First-principles data

According to transition-state theory on optB88-vdW//r2SCAN+rVV10, (cyclopentadienyl)trimethoxohafnium adsorbed on amorphous WO3 with 4.1 OH/nm² (model of the native oxide on W) (1.46 nm² cell, gas at 10 Pa) (remark: not checked against measurements; a structure isn't fully relaxed; one patch of a glass that a learned potential made; the adsorbed molecule has a nearly broken bond) has a log10 of the equilibrium site occupancy (fraction of sites) by the intact molecule at 250 °C, neglecting reactions of -0.8. At the DFT-HSE06 level, Co on Si's site in 4H-SiC (space group P63mc) (on the 2b site with 4 C neighbours at a mean 1.89 Å) shows a nearest-neighbor Co-C distance (charge state -2) of 2.02 Å and an off-centre displacement of the Co atom at charge -2 of 0.01 Å.